Calculated properties

Mo1 Pb2 (space group P6$_4$22, No. 181) by PBEsol -> cell volume per atom 22 Å^3/atom
Ag2 Ni1 Sn1 (space group P4/nmm, No. 129) by LDA (VWN) -> density of states N(E) averaged over approximately E$_F$ ± 0.2 eV 0.418 states/eV per atom
Al4 S1 Se3 (space group P3m1, No. 156) by HSE06 -> computed largest gap near E$_F$ 1.863 eV, computed electronic gap between occupied and empty levels 1.863 eV
alpha-MoO$_3$ (space group Pnma, No. 62), 2D form, 1 layer by vdW-DF-cx -> CBM depth below vacuum 6.7 eV [measured: MoO3 (Pnma): electron affinity = 6.4 eV]
Ba3 Ca1 O12 Ti4 (space group Im-3m, No. 229) by PBE (remark: doubtful) -> harmonic mean of the directional hole effective masses 1.162 mₑ
Se6 Ti1 Zr2, neutral Ti-site vacancy in a sheet, 36-atom cell by LDA -> work function φ 6.3 eV
NaFeAs, (100) film, about 8 Å thick (on the ordered crystal's own axes), with Sn for the outermost As by PBE -> work function φ 3.5 eV
orthorhombic CrI$_2$ by HSE06 -> magnetic moment per atom 1.3 μB/atom